Simulation summary

According to harmonic transition-state theory on rev-vdW-DF2, CH3OH* → CH3O* + H* on Cp-precovered Ru(0001) (1.3 Cp/nm²) (1.59 nm² of surface per periodic cell) (remark: this method missed its lab check on clean surfaces' barriers; any barrier to entering the layer is left out) has a log10 of the unblocked reaction probability per gas-surface encounter at 300 °C (no blocking by the layer) of -1.4.

According to r²SCAN+rVV10, the reaction Al-O + HCl → Al-Cl + H-O of one molecule with one Al-O bond in Zr2Al2O7 in the amorphous state (for one 1.78 Å Al–O bond chosen for a low-energy transition state, attacked Al bonded to 4 O, leaving O bonded to 1 Al and 2 Zr at 93° and 104° to that bond) (remark: a learned potential made the glass; other bonds change too; the molecule falls apart with no barrier; the attacked bond doesn't fully break) has a ΔZPE of reaction (vs. free molecule + bare glass) of 0.16 eV.

According to r2SCAN, the 81 O atoms in amorphous indium zinc oxide with an atomic In:Zn ratio of 1:3 (no defects, quench #7) (remark: such values missed their lab check; a learned potential made the glass) has an overall mean magnitude of the ¹⁷O NMR quadrupolar coupling C_Q of 2.56 MHz, a ⟨abs(C_Q)⟩ of ¹⁷O over the 7 sites with 3 metal–O bonds each of 3.81 MHz and a ⟨abs(C_Q)⟩ of ¹⁷O over the 72 sites with 4 metal–O bonds each of 2.46 MHz.

At the r2SCAN level, an O atom (bonded to 4 In; 2.75 Å from the defect) at an O vacancy holding one H (charge +1; as H on metal; the missing O was bonded to 3 In; nearest metals In at 2.1 Å, In at 2.2 Å, In at 2.3 Å, In at 3.1 Å and In at 3.2 Å) in amorphous In2O3 (remark: not checked against measurements; a learned potential made the glass; without the cell's charged background, about 0.2 eV higher per unit of positive charge; with the core hole its sign may differ) shows an O 1s BE shift (initial state only) vs. mean O BE of the defect-free film of 0.42 eV and an initial-state O 1s core-level shift (CLS) from the same atom's binding energy in the pristine structure of 0.05 eV.

At the r²SCAN on HSE06 geometries level, Y replacing Hf complexed with Y replacing Hf (YHf–YHf) in monoclinic HfO2 (P21/c) (charge -1, spin 1/2, about C1 symmetry, nucleus: Hf with 7 O at 2.04 to 2.26 Å, 3.89 Å from the atom with the most spin) (remark: a lower, rearranged state exists) shows a N↑ − N↓ in the atom's Voronoi cell of -0.001 electrons.

According to LAK with a full core hole on r²SCAN geometries, an O atom (neighbours Ga at 1.91 Å (which has 4 O), Ga at 1.92 Å (4 O), In at 2.24 Å (6 O), In at 2.26 Å (6 O)) in amorphous indium gallium oxide with an atomic In:Ga ratio of 2:1 (defect-free, melt-quenched sample 1, broadened by 1 eV, energy scale aligned to the experimental peak of ZnO) (remark: not checked against measurements; a learned potential made the glass) has a X-ray absorption cross-section σ at O K-edge peak 1 of 2 of 1.34 Mb and an O K-edge absorption cross section at the 2nd of 2 peaks of 0.41 Mb.

At the PBEsol ΔSCF on r²SCAN+rVV10 geometries level, an O atom (in a molecule with no bond to the surface; bonded to H and C; accepting an H bond from O, donating an H bond to O) of intact adsorbed iPrOH on α-quartz SiO2(0001) with 9.7 geminal silanols per nm² (coverage 0.70 per nm²) (remark: not checked against measurements) shows an O 1s BE shift vs. O bound to H and C in IPA vapor of -0.31 eV.

According to PBEsol on HSE06 geometries, Co replacing Zr (CoZr) in monoclinic ZrO2 (charge -2, spin 3/2, about C1 symmetry, nucleus: Zr with 7 O at 1.97 to 2.34 Å, 3.85 Å from the atom with the most spin) (remark: hardly checked against measurements for such a metal; the isotropic part lacks core polarization) has a b(⁹¹Zr) (axial hf coupling, A∥ = a + 2b) of -0.39 MHz.

According to RPBE, isolated Ir(ads) on biaxially strained Au(111) (ε = −1.5%, compressive) (remark: not checked against measurements; functionals disagree on its spin) has a minimum activation energy for surface diffusion by hopping of 0.098 eV and an adatom–substrate atom exchange barrier of 0.426 eV.

According to LAK with a full core hole on r²SCAN geometries, an O atom (neighbours In at 2.13 Å (which has 6 O), In at 2.13 Å (4 O), In at 2.17 Å (5 O), In at 2.39 Å (6 O); 2.36 Å from the defect) at an O vacancy (charge 0; the missing O was bonded to 3 In; nearest metals In at 1.6 Å, In at 2.0 Å, In at 2.1 Å, Zn at 3.6 Å and Zn at 3.6 Å) in amorphous In-Zn oxide (In:Zn = 2:1) (1 eV broadening, energy scale calibrated to ZnO's measured peak) (remark: such values missed their lab check; a learned potential made the glass) has an onset energy of the oxygen K-edge NEXAFS spectrum at the 0.25 Mb level of 530.66 eV, an O K-edge absorption centroid position in the 528–548 eV window of 538.09 eV, an energy position of peak 1 of 2 in the O K-edge X-ray absorption near-edge structure of 534.2 eV and an energy position of oxygen K-edge XANES peak 2 of 2 of 538.7 eV.

According to PBEsol, lead diffusion along the Σ5 (310)[001] symmetric tilt grain boundary in fcc rhodium (remark: the same calculation in r2SCAN missed its lab check) has an E_a along [001], with any defect formation energy included of 2.38 eV and an E_a along [1-30], with any defect formation energy included of 2.59 eV.

At the r2SCAN level, Sc replacing Al (ScAl) in rhombohedral LaAlO3 shows a shortest Sc–O separation, defect charge 0 of 2.02 Å and a displacement of Sc from the lattice site in charge state 0 of 0.00 Å.